Within r²SCAN, an O vacancy near the interface of nitrided SiO2 on the polar faces of 4H-SiC (5.4 Å into the amorphous SiO2 from interface 2, the C face, (000-1), of 4H-SiC against nitrided SiO2, at a site bonded to 2 Si) (remark: one site in one model; shallow levels aren't counted; a lower state of another sort isn't counted) is found to have a q(EF = E_VBM), 4H-SiC of 2 e and a stable charge state at the CBM of 4H-SiC of 0.00 e.